Crystal	Symmetry	Case	Method	Remark	Result
Cd₄Se₃Te	Pmm2	-	PET-OMat-S (machine-learned potential)	-	mean atomic volume 31 Å³ per atom
In2SbAs	P-4m2	-	GGA-PBEsol	-	lowest optical phonon frequency at Γ (imaginary shown as negative) 40.69 cm-1; direction-averaged lattice contribution to the thermal conductivity at 300 K 10.82 W/m-K; lattice thermal conductivity perpendicular to the c axis at 300 K 11.23 W/m-K; c-axis lattice thermal conductivity at 300 K 9.999 W/m-K; isotopically pure lattice thermal conductivity κ_pure at 300 K, averaged over x, y and z 10.85 W/m-K
LiHSe	Cc	+1.6% uniaxial strain along [001]	optB88-vdW	-	energy difference ΔE with respect to the unstrained lattice 0.350 meV atom⁻¹; uniaxial stress σ (positive in tension) 0.402 GPa
C₅PbSi₄	Imm2	-	PET-OMat-S (machine-learned potential)	-	bulk modulus 178 GPa
BaLi₄P₄Sr₃	C2/m	-	PET-OMAD-S (machine-learned potential)	-	arithmetic mean of the Voigt and Reuss shear moduli 32.28 GPa; VRH-averaged elastic modulus E 77.47 GPa; largest normal-mode wavenumber at the simulation cell's Brillouin-zone center 413.3 cm-1; energy of mixing ΔE_mix (reference states: LiBaP and LiSrP, both in space group P63/mmc) 5.362 meV atom⁻¹; Poisson's ratio νH in the Hill approximation 0.200; longitudinal sound velocity vl (polycrystalline) 5.020 km/s
BiBrCa₂	R3̄m	uniaxially strained by +1% along [0001]	HSE	-	calculated smallest valence-to-conduction band gap at the same k-point 1.135 eV; energy difference ΔE with respect to the unstrained lattice 0.283 meV atom⁻¹; uniaxial stress σ (positive in tension) 0.273 GPa
GeLaPt	Fdd2	-	r²SCAN	-	D(E) averaged from about 0.4 eV below to about 0.4 eV above EF 0.595 states/eV per atom; largest normal-mode wavenumber at the simulation cell's Brillouin-zone center 226.3 cm-1
Ge₃Si	Pmma	+3% biaxial strain parallel to (010)	PET-MAD-S 1.6 (machine-learned potential)	-	mean atomic volume 23 Å³ per atom
C₆Hf₂VW₃	P3m1	-	GGA-PBEsol	-	mean atomic volume 11 Å³ per atom
As₄BeGe₂Mg	I4̄	-	GGA-PBEsol	-	lowest optical phonon frequency at Γ (imaginary shown as negative) 74.09 cm-1
AlRu₂Si	Fm3̄m	uniaxially strained by -0.5% along [110]	r²SCAN	-	D(E) averaged from about 0.2 eV below to about 0.2 eV above EF 0.388 states/eV per atom; avg. Fermi velocity vF 6.679 10⁵ m/s; energy difference ΔE with respect to the unstrained lattice 0.339 meV atom⁻¹; uniaxial stress σ (positive in tension) -1.731 GPa
GaNSc₂Y	P4/mmm	-	GGA-PBEsol	without LO-TO splitting	highest Γ-point phonon frequency 510 cm-1
KNaScTe₄Y	P2/m	-	GGA-PBEsol	doubtful	CBM effective mass 0.54 m_e
In₂O₇Si₂	C2/m	-	SOGGA	-	lowest optical phonon frequency at Γ (imaginary shown as negative) 106.9 cm-1
AgNiY	Imma	-	MACE-MPA-0 (machine-learned potential)	-	arithmetic mean of the Voigt and Reuss shear moduli 30.40 GPa; VRH-averaged elastic modulus E 81.53 GPa; Poisson's ratio νH in the Hill approximation 0.341; longitudinal sound velocity vl (polycrystalline) 4.066 km/s; isotropic aggregate VS 1.997 km/s; Debye temperature (elastic) 252.2 K
ZnTe	F-43m	-1% biaxial strain in the (001) plane	DFT-LDA	-	energy difference ΔE with respect to the unstrained lattice 1.285 meV atom⁻¹; ⟨σ∥⟩ (tension positive) -0.765 GPa
Ag4SnGe	P1	-	SOGGA11	-	D(E) averaged from about 0.4 eV below to about 0.4 eV above EF 0.330 states/eV per atom
full-Heusler AlCo₂Fe	-	uniaxially strained by +0.75% along [111]	GGA-PBEsol	-	mean atomic volume 11 Å³ per atom
AgAlSe₂	P3m1	-	r²SCAN	-	energy difference ΔE with respect to the I4̄2d phase 96.45 meV atom⁻¹
1T-HfS₂	P3̄m1	+1.5% (0001) biaxial strain, out-of-plane dimension fixed	HSE06+D3(BJ)	-	calculated smallest valence-to-conduction band gap at the same k-point 2.619 eV; energy difference ΔE with respect to the unstrained lattice 5.124 meV atom⁻¹; ⟨σ∥⟩ (tension positive) 2.723 GPa
CdHgSeTe	Pm	uniaxially strained by -0.8% along [001]	Stillinger-Weber (force field)	-	energy difference ΔE with respect to the unstrained lattice 0.321 meV atom⁻¹; uniaxial stress σ (positive in tension) -0.417 GPa
Ag₂Al₆Cu	P3̄m1	-	GGA-PBEsol	-	lowest optical phonon frequency at Γ (imaginary shown as negative) 63.85 cm-1; phonon resistivity ρph perpendicular to c at T = 300 K 6.035 μΩ·cm; c-axis electron-phonon resistivity at 300 K 6.675 μΩ·cm; electron-phonon coupling parameter 0.323; electron mean free path at 300 K 17.41 nm
TiVN	P4/nmm	-	SCAN	-	mean atomic volume 11 Å³ per atom
Al₃AsP₂	C222	-	r²SCAN	-	CBM effective mass 0.31 m_e